{"formula": "ZnTe with 10^18.25 phosphorus dopant atoms per cubic centimetre, synthesized at 550 °C with the anion share set to 0.6", "xc": "HSE (33% exact exchange) defect energies in mass action", "remark": "an upper limit", "log₁₀ of the concentration of compensating charges in cm⁻³": 12}
{"formula": "17% WSe2-alloyed WS2:Nb (N_Nb = 10^20.49 cm⁻³, T_growth = 1100 °C, anion share = 0.9)", "xc": "Our DFT code (r2SCAN)", "remark": "an upper limit", "log₁₀ of the concentration of compensating charges in cm⁻³": 12}
{"formula": "WS2, doped with 10^20.68 cm⁻³ Nb, grown at 950 °C with anion share 0.7", "xc": "VASP (PBEsol with hybrid band edges)", "remark": "an upper limit", "log₁₀ of the concentration of compensating charges in cm⁻³": 12}
{"formula": "Ge, doped with 10^20.45 cm⁻³ Ga, grown at 600 °C", "xc": "HSE (25% exact exchange in Si, 33% in Ge) defect energies in mass action", "remark": "an upper limit", "log₁₀ of the concentration of compensating charges in cm⁻³": 12}
{"formula": "SnSe with 10^17.5 sodium dopant atoms per cubic centimetre, synthesized at 300 °C with the anion share set to 1", "xc": "VASP (PBEsol with hybrid band edges)", "remark": "an upper limit", "log₁₀ of the concentration of compensating charges in cm⁻³": 12}
{"formula": "MoSe2 with 10^19.7 niobium dopant atoms per cubic centimetre, synthesized at 1100 °C with the anion share set to 0.7", "xc": "Our DFT code (r2SCAN)", "remark": "an upper limit", "log₁₀ of the concentration of compensating charges in cm⁻³": 12}
{"formula": "SnO with 10^15.4 sodium dopant atoms per cubic centimetre, synthesized at 450 °C with the anion share set to 0.2", "xc": "VASP (PBEsol with hybrid band edges)", "remark": "an upper limit", "log₁₀ of the concentration of compensating charges in cm⁻³": 12}
{"formula": "CuGaS2:Cd (40% CuAlS2, [Cd] = 10^17.2 cm⁻³, growth temperature 850 °C, anion share 1, Cu share 1)", "xc": "VASP (PBEsol)", "log₁₀ of the concentration of compensating charges in cm⁻³": 17.17, "supersaturation expressed as a chemical potential difference [eV]": -0.751}
{"formula": "synthetic diamond (C) grown at 1700 °C and containing boron impurities at 10^19.7 per cm³", "xc": "VASP (PBEsol with hybrid band edges)", "remark": "an upper limit", "log₁₀ of the concentration of compensating charges in cm⁻³": 12}
{"formula": "GaSe, doped with 10^16 cm⁻³ Zn, grown at 450 °C with anion share 0.9", "xc": "HSE06 defect energies in mass-action equilibrium", "remark": "an upper limit", "log₁₀ of the concentration of compensating charges in cm⁻³": 12}
{"formula": "germanium alloyed with 10% silicon and grown at 600 °C with 10^20.15 gallium atoms per cubic centimeter", "xc": "VASP (PBEsol)", "remark": "an upper limit", "log₁₀ of the concentration of compensating charges in cm⁻³": 12}
{"formula": "sodium-doped SnS with a dopant concentration of 10^17.6 cm⁻³, annealed at 275 °C after growth at 295 °C, an anion share of 1 and a hydrogen partial pressure of 10^−2.5 bar", "xc": "VASP (PBEsol)", "remark": "hydrogen from H2 or its compound with the anion, whichever gives it the lower chemical potential; an upper limit", "log₁₀ of the concentration of compensating charges in cm⁻³": 12}
{"formula": "GaAs co-doped with 10^15.5 cm⁻³ Be and 10^17.5 cm⁻³ N and grown at 600 °C with an anion share of 0.5", "xc": "Our DFT code (r2SCAN)", "remark": "an upper limit", "log₁₀ of the concentration of compensating charges in cm⁻³": 12}
{"formula": "4H-SiC, doped with 10^18.35 cm⁻³ Al, grown at 1600 °C with anion share 1 and 10^−4 bar of hydrogen, annealed at 1600 °C", "xc": "Our DFT code (r2SCAN)", "remark": "hydrogen from H2 or its compound with the anion, whichever gives it the lower chemical potential; an upper limit", "log₁₀ of the concentration of compensating charges in cm⁻³": 12}
{"formula": "WSe2 with 10^20.6 tantalum dopant atoms per cubic centimetre, synthesized at 950 °C with the anion share set to 0.3", "xc": "VASP (PBEsol)", "remark": "an upper limit", "log₁₀ of the concentration of compensating charges in cm⁻³": 12}
{"formula": "CuGaO2, doped with 10^19.6 cm⁻³ Mg, grown at 600 °C with anion share 0.6 and copper share 1", "xc": "Our DFT code (r2SCAN)", "remark": "an upper limit", "log₁₀ of the concentration of compensating charges in cm⁻³": 12}
{"formula": "Si, doped with 10^18.9 cm⁻³ Ga, grown at 1050 °C", "xc": "Our DFT code (r2SCAN)", "remark": "an upper limit", "log₁₀ of the concentration of compensating charges in cm⁻³": 12}
{"formula": "ZnTe with 10^16.7 copper dopant atoms per cubic centimetre, synthesized at 925 °C with the anion share set to 0.79", "xc": "HSE (33% exact exchange) defect energies in mass action", "remark": "an upper limit", "log₁₀ of the concentration of compensating charges in cm⁻³": 12}
{"formula": "ZnO with 10^16.65 lithium dopant atoms per cubic centimetre, synthesized at 1300 °C with the anion share set to 1", "xc": "Our DFT code (r2SCAN)", "remark": "an upper limit", "log₁₀ of the concentration of compensating charges in cm⁻³": 12}
{"formula": "ZnTe with 10^16.15 arsenic dopant atoms per cubic centimetre, synthesized at 800 °C with the anion share set to 0.5", "xc": "Our DFT code (r2SCAN)", "remark": "an upper limit", "log₁₀ of the concentration of compensating charges in cm⁻³": 12}
{"formula": "GaAs with 40% GaP, doped with 10^17.9 cm⁻³ Be, grown at 900 °C with anion share 0.4", "xc": "Our DFT code (r2SCAN)", "remark": "an upper limit", "log₁₀ of the concentration of compensating charges in cm⁻³": 12}
{"formula": "Si with 20% Ge, doped with 10^19.5 cm⁻³ Ga, grown at 600 °C", "xc": "Our DFT code (r2SCAN)", "remark": "an upper limit", "log₁₀ of the concentration of compensating charges in cm⁻³": 12}
{"formula": "BP with 10^17 beryllium dopant atoms per cubic centimetre, synthesized at 900 °C with the anion share set to 0.5", "xc": "VASP (PBEsol with hybrid band edges)", "remark": "an upper limit", "log₁₀ of the concentration of compensating charges in cm⁻³": 12}
{"formula": "GaAs, doped with 10^17.3 cm⁻³ Mg, grown at 770 °C with anion share 0.37 and 10^−4 bar of hydrogen, annealed at 600 °C", "xc": "HSE (33% exact exchange) defect energies in mass action", "remark": "an upper limit", "log₁₀ of the concentration of compensating charges in cm⁻³": 12}
{"formula": "33% GaAs-alloyed GaP:Be (N_Be = 10^17.5 cm⁻³, T_growth = 900 °C, anion share = 0.4)", "xc": "Our DFT code (r2SCAN)", "remark": "an upper limit", "log₁₀ of the concentration of compensating charges in cm⁻³": 12}
{"formula": "MoS2 with 10^19.78 niobium dopant atoms per cubic centimetre, synthesized at 400 °C with the anion share set to 0", "xc": "Our DFT code (r2SCAN)", "remark": "an upper limit", "log₁₀ of the concentration of compensating charges in cm⁻³": 12}
{"formula": "BAs with 10^19.25 beryllium dopant atoms per cubic centimetre, synthesized at 850 °C with the anion share set to 1", "xc": "VASP (PBEsol)", "remark": "an upper limit", "log₁₀ of the concentration of compensating charges in cm⁻³": 12}
{"formula": "50% GaSb-alloyed GaAs:Zn (N_Zn = 10^19.5 cm⁻³, T_growth = 550 °C, anion share = 0.3)", "xc": "Our DFT code (r2SCAN)", "remark": "an upper limit", "log₁₀ of the concentration of compensating charges in cm⁻³": 12}
{"formula": "zinc-doped AlSb with a dopant concentration of 10^19.3 cm⁻³, annealed at 350 °C after growth at 400 °C, an anion share of 0.45 and a hydrogen partial pressure of 10^−3 bar", "xc": "VASP (PBEsol)", "remark": "an upper limit", "log₁₀ of the concentration of compensating charges in cm⁻³": 12}
{"formula": "CuGaSe2:Li ([Li] = 10^19 cm⁻³, growth temperature 950 °C, anion share 1, Cu share 1)", "xc": "HSE (33% exact exchange) defect energies with mass action", "log₁₀ of the concentration of compensating charges in cm⁻³": 17.79, "supersaturation expressed as a chemical potential difference [eV]": -0.618}
{"formula": "ZnTe, doped with 10^16.6 cm⁻³ P, grown at 700 °C with anion share 0.3", "xc": "VASP (PBEsol)", "remark": "an upper limit", "log₁₀ of the concentration of compensating charges in cm⁻³": 12}
{"formula": "Cu2O with 10^15 sodium dopant atoms per cubic centimetre, synthesized at 675 °C with the anion share set to 0.95", "xc": "VASP (PBEsol with hybrid band edges)", "log₁₀ of the concentration of compensating charges in cm⁻³": 18.49}